{"formula": "bare Ir(111)", "case": "reaction W(CO)5* → W(CO)4* + CO* (further dissociation; following W(CO)6 → W(CO)5* + CO*; the grafted W is bonded to three Ir of the surface), 1.02 nm² cell", "xc": "r2SCAN+rVV10", "remark": "not checked against measurements", "ΔrE [eV]": -0.47, "E_rxn to the product, at the best site located [eV]": -0.63}